| crystal | case | functional | remark | energy of the crystal that it was cut from relative to the bulk monoclinic (P21/c) phase [meV per cation] |
|---|---|---|---|---|
| a free-standing (011) film of 8 cation layers cut from polar orthorhombic (Pca21) HfO2 | polar axis c, 1×2 cell, with 3 × (F⁻ added on the positive face and O replaced by F on the negative face) per 74 Å² cell | one-shot HSE06 on r2SCAN+rVV10 orbitals and geometries | not checked against measurements | 71.9 |
| unsupported (110) nanosheet comprising 3 cationic layers of orthorhombic Pbcn-ZrO2 | indexed with a = 5.0 Å, b = 5.6 Å, c = 5.2 Å, no adsorbates | r2SCAN+rVV10 | not checked against measurements | 142.5 |
| freestanding (111)-oriented Hf0.5Zr0.5O2 thin film 3 cation layers thick, cut from the ferroelectric orthorhombic Pca2_1 phase | polar along c, Hf and Zr ordered in alternate layers, after adsorption of 4 H2O on each face of the 45 Å² cell | HSE06 on r2SCAN+rVV10 geometries | not checked against measurements | 66.5 |